Simulation summary

[r²SCAN] NaSr5Zn6O12 in P21, (110) surface: surface energy γ = 0.87 J/m2
[r2SCAN+rVV10] KAl5O2N4 in I-4m2: density = 3.23 g/cm^3, energy relative to the most stable decomposition products = 75 meV per atom, cohesive energy = 5.70 eV/atom
[r2SCAN+rVV10] hafnium thallium telluride (Hf5Tl2Te2) in I4/mmm: rigidity modulus = 40 GPa, tensile modulus = 101 GPa
[r²SCAN] calcium hafnium nitride (CaHf2N3) in P-3m1: net magnetization = 0.00 Bohr magnetons per atom
[r2SCAN+rVV10] MgZrSb in P4/nmm: net magnetization = 0.00 Bohr magnetons per atom
[HSE06] Ba7Cu8PdSi16O48 in P1: calculated smallest valence-to-conduction band separation at the same k-point = 3.38 eV, density = 4.18 g/cm^3, energy relative to the most stable decomposition products = 24 meV per atom
[r2SCAN+rVV10] AgGa(CO3)2 in R-3: formation energy = -1.45 eV/atom
[r²SCAN] Ti7In2Ga2B8 in P-6m2, (0001) surface: surface energy γ = 0.35 J/m2
[r2SCAN+D4] CdGe11Te12 in P3m1: formation energy = -0.07 eV/atom
[r2SCAN+rVV10] Ba3Pb6Te2Se7 in P-31m, (2-1-12)-oriented surface: surface energy γ = 0.34 J/m2
[r²SCAN] CsTa8Si2Te8 in C222: formation energy = -0.68 eV/atom
[r2SCAN+rVV10] RhHg2 in P4/mmm, (111) surface: surface energy γ = 1.18 J/m2
[LDA] YPt3Cu6Au3 intermetallic in Imm2: V/N = 14.2 A^3/atom
[r2SCAN+rVV10] La3ZnGaSeS6 in P63, (10-10) surface, against: water: depth of the valence band maximum below the vacuum level in semilocal DFT = 5.42 eV, χ (semilocal DFT) = 3.04 eV
[r2SCAN+rVV10] zirconium tin telluride (ZrSnTe) in P4/nmm: density = 7.71 g/cm^3, cohesive energy = 4.81 eV/atom, DOS(EF) = 0.22 per eV per atom [expt.: density 7.826 g/cm³ (tetragonal, calculated from X-ray cell)]
[r²SCAN] yttrium hafnium tantalum nitride (YHf2Ta4N8) in P2/m: formation energy = -1.50 eV/atom
[r²SCAN] La5NSe4 in P-1: calculated E_gap = 0.00 eV
[r²SCAN] Ta2O5 (tantalum pentoxide) in Pnma, (010)-oriented surface, on: cation: adsorption energy for NH3 bound to a cationic metal or metalloid centre = -1.31 eV
[RPBE] Li2PuGe2 in I4/mmm, (112) surface: DFT (RPBE) adsorption energy for N* = -0.33 eV
[HSE06, as a correction to r2SCAN+rVV10] CaU2O2Cl10 in P-1, (001)-oriented surface: ionization potential from the HSE06 hybrid functional = 8.88 eV
[HSE06] Cu8HgCd15In7BS32 in P1: V/N = 23.1 A^3/atom
[r2SCAN+rVV10] yttrium tungsten boride (YWB4) in Pbam: net magnetization = 0.00 Bohr magnetons per atom
[r²SCAN] barium titanium cobalt arsenide (Ba3TiCo11As36) in P-3, H interstitial (H_{i}): Eb of one added H atom = -0.56 eV, ΔV on adding one H atom = 3.8 Å^3, total magnetic moment of the cell with one extra H atom relative to the pristine cell = -0.21 Bohr magnetons
[r²SCAN] Ba2Sr2CdSc2HfO8Te2 in I-4m2: density = 6.11 g/cm^3, energy relative to the most stable decomposition products = 8 meV per atom, cohesive energy = 5.86 eV/atom